First-principles data

r2SCAN+rVV10 run on NiCO₅ [P1], sheet, 1 layer (remark: doubtful: the run may have ended in a false, metastable or unconverged electronic or spin state) finished: electron effective mass = 2.44 m₀
GLLB-SC run on Hf2SSe3 [P21/m] (remark: doubtful) finished: electron effective mass = 0.56 m₀
rVV10 run on CdAt₂ [R3̄m], sheet, 2 layers finished: electron effective mass = 0.15 m₀
DFT-PBEsol run on Na2Li2PbSb2 [R-3m] (remark: doubtful) finished: electron effective mass = 0.18 m₀
DFT-HSE06 run on Zr₄Pd₃PtSnGeSi₂ [Cm] finished: electron effective mass = 0.55 m₀
DFT-HSE06 run on CsMgZn₃As₃ [Pmm2] finished: electron effective mass = 0.22 m₀
r2SCAN+SOC run on HgZnS2 [Cm] finished: electron effective mass = 0.11 m₀
r2SCAN+D3(BJ) run on ordered ReS₀.₅Se₀.₅Te [P1̄], sheet, 3 layers (remark: doubtful) finished: electron effective mass = 1.48 m₀